DFT results

At the DFT (PBEsol) level, neutral yttrium on the tantalum site (YTa) in M'-type yttrium orthotantalate (periodic cell with 24 atoms) shows a total spin magnetic moment of the cell of 2 μ_B and a largest on-site spin moment of 0.459 μ_B.

At the DFT (PBEsol) level, a gallium-for-aluminum substitution (GaAl) in manganese(II) aluminate (MnAl2O4) (space group I41/amd, no. 141) (1 out of 8) shows a total spin magnetic moment of the cell of 0.000 μ_B and a largest on-site spin moment of 4.756 μ_B.

According to DFT (PBEsol), a neutral Y vacancy in YScAl2N4 (space group P2/m) (32-atom cell, from the pure elements) has a formation energy E_f of 7.98 eV.

According to DFT (PBE), a germanium-for-carbon substitution (GeC) in MoTaCN (space group R3m, no. 160) (1 out of 7) has a N(E) within ~0.4 eV of E_F of 0.387 states/eV per atom.

According to DFT (PBE), the (110) surface of Sc2Ta2GaAs (space group F222) (6.8 Å film) has an avg. NN distance r_NN of 2.715 Å, a slab thickness between the outermost nuclei of 5.524 Å and a shortest interatomic distance of 2.638 Å.

At the PET-MAD-S 1.6 (machine-learned potential) level, Nb2Ta2PN3 (space group C2, no. 5) shows a G_H of 173.0 GPa, an E_Hill of 426.9 GPa, a Γ-point frequency of the computational cell's topmost phonon branch of 570.2 1/cm, a mixing enthalpy with respect to Imm2 TaNbP2 and Imm2 TaNbN2 of 274.9 meV/atom, a Poisson's ratio from the Hill-averaged bulk and shear moduli of 0.234 and a longitudinal sound speed in the polycrystalline material of 6.853 km s⁻¹.

At the DFT (PBEsol) level, α-diarsenic tritelluride(100) (thickness t = 20.9 Å) shows an ionization potential of 4.85 eV.

According to rev-vdW-DF2, a neutral Se-on-S antisite (site 3 of 3) in WMoS3Se (space group P3m1) (24-atom cell) has a calculated largest energy gap near the Fermi level of 0.822 eV and a calculated HOMO-LUMO energy gap ΔE_HL of 0.822 eV.

According to DFT (PBE), MoFeP (space group Pnma) has a N(E) within ~0.4 eV of E_F of 0.803 states/eV per atom.

At the PET-OMat-S (machine-learned potential) level, BaSeS3 (space group P21/m, no. 11) shows a volume of 28.9 Å^3/atom.

According to MACE-MPA-0 (machine-learned potential), ordered Sn0.5Si0.5O2 (space group Pmn21, no. 31) has a volume of 10.2 Å^3/atom.

At the DFT (PBE) level, PtSeTe(11-20) (space group P3m1, no. 156) (thickness t = 7.8 Å) shows an electron work function of 4.93 eV.

At the PBE+D3(BJ) level, a 2D form of ordered InSe0.5S0.5 (space group P63mc, no. 186) (2-layer stack) shows a cleavage energy of 0.30 J m⁻².

At the r2SCAN+rVV10 level, an arsenic-for-sulfur substitution (AsS) (site 1 of 2) in tungsten sulfide selenide (WSeS) (space group C2/m, no. 12) (1 out of 8) (remark: doubtful: it includes the strain energy of another functional's geometry) shows an energy of substitution of 2.24 eV.

At the DFT (PBEsol) level, L11 NiCu(11-20) (space group R-3m, no. 166) (thickness t = 5.0 Å) shows a specific surface energy of 2.41 J m⁻².

According to DFT (PBEsol), a 2D form of BiSbSeTe2 has an a of 4.206 Å, an avg. NN distance r_NN of 2.957 Å, a thickness between the outermost atoms of 7.293 Å and a Se–neighbour distance averaged over the 3 closest atoms of 2.857 Å.

According to MACE-MPA-0 (machine-learned potential), magnesium hafnate (MgHfO3) (space group C2/m, no. 12) has a volume of 12.8 Å^3/atom.

In experiments on GaSb (F-43m), the ionisation energy is 4.8 eV (photoemission threshold). At the PBE+D3(BJ) level, wurtzite gallium(III) antimonide(10-10) (thickness t = 3.7 Å) shows an ionization potential of 4.90 eV.

At the PBE+D3(BJ) level, Sn2AuCu2Ag(100) (space group I4mm, no. 107) (thickness t = 8.2 Å) (remark: doubtful: it includes the strain energy of another functional's geometry) shows a specific surface energy of 1.32 J m⁻².

At the DFT (PBEsol) level, AlHf3N (space group Cmcm, no. 63) shows a volume of 16.3 Å^3/atom.

According to rSCAN, GaIn2P3(010) (space group Imm2, no. 44) (thickness t = 12.1 Å) (remark: doubtful: it includes the strain energy of another functional's geometry) has a specific surface energy of 0.76 J m⁻².

At the HSE06 hybrid DFT level, PdKCsBr4 (space group Pmmm, no. 47) shows a calculated band-gap energy of 2.72 eV.

At the SevenNet-0+D3(BJ) (machine-learned potential) level, corundum-type diindium trioxide(0001) (thickness t = 19.3 Å) shows a specific surface energy of 1.28 J m⁻².

According to r2SCAN meta-GGA, Zn substituting for Ga in Li2AuGa (space group F-43m) (1 in 8) has an a of 6.163 Å, a mean dopant–neighbour distance over the 8 closest atoms of 2.682 Å and a change in average atomic volume of 0.008 %.

At the LDA (VWN) level, hafnium(III) nitride (HfN) (space group P63/mmc, no. 194) shows a N(E) within ~0.2 eV of E_F of 0.273 states/eV per atom and an avg. Fermi velocity v_F of 6.400 10⁵ m/s.

At the DFT (PBE) level, LaCa3 (space group Pm-3m, no. 221) shows a calculated band-gap energy of 0.00 eV.

According to MACE-MPA-0 (machine-learned potential), the neutral tantalum vacancy (VTa) in ditantalum pentoxide (Ta2O5) (space group Cmmm, no. 65) (Ta-rich limit, 28-atom supercell) has a formation energy E_f of 13.10 eV.

At the DFT-LDA level, TaSiC2(11-20) (space group R3m, no. 160) (thickness t = 4.8 Å) shows a calculated band-gap energy of 0.00 eV.

According to PBE+D3(BJ), a neutral H interstitial in CdHgI4 (space group P-4m2) (24-atom cell) has a calculated largest energy gap near the Fermi level of 1.403 eV and a calculated HOMO-LUMO energy gap ΔE_HL of 0.000 eV.

According to DFT (PBE), the (110) surface of Mo6C5 (space group C2/m) (13.3 Å film) has an avg. NN distance r_NN of 2.050 Å, a slab thickness between the outermost nuclei of 12.07 Å and a shortest interatomic distance of 1.960 Å.

At the SevenNet-0 (machine-learned potential) level, a neutral Rb vacancy (next to 3 As, 1 P and 7 Rb) in Rb6PAs (space group P-6m2) (24-atom cell, from the pure elements) shows a formation energy E_f of 0.22 eV.

At the MACE-MPA-0 (machine-learned potential) level, PbSbO2Br(100) (space group I4mm, no. 107) (thickness t = 3.9 Å) shows a specific surface energy of 0.26 J m⁻².